With PBE, we obtain for Li2ZnTiO4 in P-6m2 (remark: doubtful) a hole mass (harmonic mean over directions) of 0.947 m_e.
Calculations on InScO3 in #155 with LDA yield a hole mass (harmonic mean over directions) of 1.329 m_e.
With r2SCAN, we obtain for MgCdW2O8 in #3 (+2.4% uniaxial strain along [001]) (remark: doubtful) a hole mass (harmonic mean over directions) of 1.883 m_e.
Calculations on In2GeSiO7 in #8 (+2% biaxial strain in the (010) plane, other dimensions held) with PBEsol (remark: doubtful) yield a hole mass (harmonic mean over directions) of 1.624 m_e.
When SiC (6H, P63mc) is measured, the hole mass is 1 m_e (p-type, Hall measurements). Calculations on 8H-SiC (+1.5% biaxial strain in the (0001) plane, other dimensions held) with GFN1-xTB (tight binding) yield a hole mass (harmonic mean over directions) of 0.883 m_e, an energy relative to the unstrained cell of 8.049 meV/atom and a mean in-plane stress, positive in tension of 7.371 GPa.
With optB88-vdW, we obtain for anatase HfO2 a hole mass (harmonic mean over directions) of 1.804 m_e.
Calculations on CaMg3H8 in #71 (at 3 GPa) with PBEsol yield a hole mass (harmonic mean over directions) of 0.777 m_e.
Calculations on orthorhombic BaPbO3 (-1.5% uniaxial strain along [100], other dimensions held) with LDA (remark: doubtful) yield a hole mass (harmonic mean over directions) of 1.529 m_e.
Calculations on ZrGe2Si3N8 in #5 with r2SCAN (remark: doubtful) yield a hole mass (harmonic mean over directions) of 2.029 m_e.
With PBEsol, we obtain for ScInGa2O6 in Cm (+2% biaxial strain in the (001) plane) (remark: doubtful) a hole mass (harmonic mean over directions) of 2.519 m_e.
With rSCAN, we obtain for Ga3AlP4 in Amm2 (at 4.5 GPa) a hole mass (harmonic mean over directions) of 0.264 m_e.
Calculations on Li2BiPO6 in R3 with PBEsol (remark: doubtful) yield a hole mass (harmonic mean over directions) of 3.384 m_e.
Calculations on Na4Br3Cl in #221 (at 0.5 GPa) with LDA yield a hole mass (harmonic mean over directions) of 0.956 m_e.
With r²SCAN+D3(BJ)-ATM, we obtain for Ga4ScAlN6 in Cm (-2.4% uniaxial strain along [001]) a hole mass (harmonic mean over directions) of 0.711 m_e, an energy relative to the unstrained cell of 4.893 meV/atom and a uniaxial stress, positive in tension of -5.472 GPa.
With r2SCAN, we obtain for RbGaO2 in #227 (+2% biaxial strain in the (001) plane) (remark: doubtful) a hole mass (harmonic mean over directions) of 2.027 m_e.
Calculations on H2TaNbO6 in #15 with PBE yield a hole mass (harmonic mean over directions) of 1.843 m_e.